Simulation summary

1. orthorhombic ordered ZnSe0.25Te0.75 (Cmmm, orthorhombic): GAM near-Fermi-level density of states (DOS, window half-width ≈ 0.2 eV) 0.493 states/eV per atom
2. orthorhombic ZnCuPt2 (Pmm2, orthorhombic): DFT (PBEsol) near-Fermi-level density of states (DOS, window half-width ≈ 0.2 eV) 0.421 states/eV per atom, avg. Fermi velocity vF 6.239 10⁵ m/s, Hill-averaged shear modulus GH 53.96 GPa, modulus of elasticity (Hill average) 149.0 GPa, free-carrier plasma energy averaged over all directions 6.059 eV, (ρλ)_avg over directions 9.807 10⁻¹⁶ Ω m²
3. Hf2TiMnAl3 (P6mm), -1% uniaxial strain along [11-20]: r²SCAN+rVV10 (remark: doubtful) near-Fermi-level density of states (DOS, window half-width ≈ 0.2 eV) 0.485 states/eV per atom, degree of spin polarisation around EF 41.57 %, maximum local spin moment 3.372 Bohr magnetons, strain-induced change in total energy 1.080 meV per atom, uniaxial stress (tension positive) -1.941 GPa
4. hexagonal SnNi6Hf (P-6m2, hexagonal): r²SCAN+rVV10 near-Fermi-level density of states (DOS, window half-width ≈ 0.2 eV) 0.440 states/eV per atom
5. orthorhombic Mo4WTa (Cmmm, orthorhombic), biaxially strained by -3% in the (010) plane: r²SCAN+SOC near-Fermi-level density of states (DOS, window half-width ≈ 0.2 eV) 0.445 states/eV per atom, strain-induced change in total energy 50.81 meV per atom, mean in-plane stress σ∥ (positive = tensile) -17.45 GPa
6. Ti2GeC MAX phase (P63/mmc, hexagonal): DFT (r2SCAN) near-Fermi-level density of states (DOS, window half-width ≈ 0.2 eV) 0.386 states/eV per atom
7. Mg2RuCd (Imm2): PBEsol+SOC near-Fermi-level density of states (DOS, window half-width ≈ 0.2 eV) 0.548 states/eV per atom, avg. Fermi velocity vF 4.031 10⁵ m/s
8. orthorhombic AuPtRhLu (Pmmm, orthorhombic): DFT-LDA near-Fermi-level density of states (DOS, window half-width ≈ 0.2 eV) 0.805 states/eV per atom, avg. Fermi velocity vF 3.281 10⁵ m/s
9. tetragonal Cr7Mo (I4/mmm, tetragonal): DFT (r2SCAN) near-Fermi-level density of states (DOS, window half-width ≈ 0.2 eV) 0.617 states/eV per atom
10. trigonal Cu2CaAs2 (P-3m1, trigonal): DFT-LDA near-Fermi-level density of states (DOS, window half-width ≈ 0.2 eV) 0.592 states/eV per atom
11. tetragonal GaAu2Y3 (P4/mmm, tetragonal), uniaxial strain ∥ [100]: +0.75%: hybrid DFT (HSE06) near-Fermi-level density of states (DOS, window half-width ≈ 0.2 eV) 0.437 states/eV per atom, strain-induced change in total energy 0.368 meV per atom, uniaxial stress (tension positive) 0.622 GPa
12. hexagonal GaHf2N (P63/mmc, hexagonal): GAM near-Fermi-level density of states (DOS, window half-width ≈ 0.2 eV) 0.329 states/eV per atom